First-principles data

1. Tl₄SrCl₆ (R-3c, rhombohedral): a search for hops corrected in HSE06 (with a learned potential, which alone relaxed some or all structures) Cl vacancy migration barrier along the lowest-energy path (HSE06) 0.323 eV
2. K₄CdCl₆ (potassium hexachlorocadmate) (R-3c, rhombohedral): a search for hops corrected in HSE06 (with a learned potential, which alone relaxed some or all structures) Cl vacancy migration barrier along the lowest-energy path (HSE06) 0.317 eV
3. CoZr₆Cl₁₅ (Im-3m, cubic), ion: Cl, by: vacancy, directions: 1: a search for hops corrected in HSE06 (with a learned potential, which alone relaxed some or all structures) (remark: here with no correction for the supercell's size) Cl vacancy migration barrier along the lowest-energy path (HSE06) 0.99 eV
4. Rb4SnCl6 (R-3c): a search for hops corrected in HSE06 (with a learned potential, which alone relaxed some or all structures) Cl vacancy migration barrier along the lowest-energy path (HSE06) 0.179 eV